compound  case  theory  remark  C_Q (e²qQ/h) of ¹⁷O [MHz]
InGaZnO4 in a low-density amorphous state at 5.53 g/cm³  O atom (bonded to 3 In; 2.90 Å from the defect) at interstitial H (charge -1; as H on metal; nearest metals In at 1.9 Å, In at 2.3 Å, Ga at 3.2 Å, In at 3.2 Å and In at 3.3 Å)  LAK on r2SCAN geometries  such values missed their lab check; a learned potential made the glass; usually not the lowest form at this charge  4.87